DFT results

alpha-quartz SiO2 [P3221], Hg on Si's site, charge -1, spin 1/2, about C2 symmetry / DD-PBE0 on HSE06 geometries / total spin population on the Hg atoms 0.24 electrons / total spin population on the O atoms 0.76 electrons / total spin population on the Si atoms 0.00 electrons